First-principles data

[r2SCAN+U] Mg2FeSbO6 [P2_1/m]: Sb–O nearest-neighbor distance = 1.95 Å, Mg–O nearest-neighbor distance = 2.00 Å, Fe–O nearest-neighbor distance = 2.02 Å
[DFT (r2SCAN)] Na5Cm4Si4O16F [I-4]: Si–O nearest-neighbor distance = 1.62 Å, shortest Cm–O bond length = 2.34 Å, Na–O nearest-neighbor distance = 2.43 Å, shortest Cm–F bond length = 2.59 Å
[DFT (r2SCAN)] Sr2BiGaO6 [P21/c]: Ga–O nearest-neighbor distance = 1.99 Å, Bi–O nearest-neighbor distance = 2.10 Å, Sr–O nearest-neighbor distance = 2.52 Å
[r2SCAN+rVV10] AgPbBiSe3 [P21/m]: Ag–Se nearest-neighbor distance = 2.68 Å, Bi–Se nearest-neighbor distance = 2.84 Å, Pb–Se nearest-neighbor distance = 3.05 Å
[DFT (r2SCAN)] V3Mo [Fm-3m]: V–Mo nearest-neighbor distance = 2.62 Å, nearest-neighbour spacing d(V–V) = 2.62 Å
[DFT (r2SCAN)] TiNi14Sn [P4/mmm]: nearest-neighbour spacing d(Ni–Ni) = 2.43 Å, Ni–Sn nearest-neighbor distance = 2.52 Å, Ti–Ni nearest-neighbor distance = 2.52 Å
[DFT (r2SCAN)] Zn4GaAl5 [C2/m]: nearest-neighbour spacing d(Zn–Zn) = 2.64 Å, nearest-neighbour spacing d(Al–Al) = 2.67 Å, Zn–Ga nearest-neighbor distance = 2.70 Å
[r2SCAN+rVV10] Hg2(H2S)(SH) [P1]: H–S nearest-neighbor distance = 1.35 Å, Hg–S nearest-neighbor distance = 2.71 Å